Computed values

compound; system; theory; remark; result
gas-phase protolysis MgCp2 + HCOOH → Mg(HCOO)Cp + CpH; -; ωB97X-D3(BJ); -; "reacting Mg-C bond length in reactant 1 2.32 angstrom; Mayer's bond order for the reacting magnesium-carbon bond in the first-listed reactant 1.33; Hirshfeld stockholder charge of the first reactant's magnesium atom 0.49 e; r(H-O) for the reacting bond of reactant 2 0.97 angstrom; H–O Mayer bond order in the second reactant (reacting bond) 0.95"
amorphous InZnO_x (In/Zn = 1/2); "Zn atom (bonded to 4 O; 2.56 Å from the defect) at an O vacancy holding one H (charge +1; as H on metal; the missing O was bonded to 1 In and 3 Zn; nearest metals Zn at 1.9 Å, Zn at 2.0 Å, In at 2.3 Å, Zn at 2.6 Å and Zn at 3.4 Å)"; DFT (r2SCAN); "such values missed their lab check; a learned potential made the glass"; "⁶⁷Zn NQCC (C_Q) 53.5 MHz; quadrupolar asymmetry 0.21"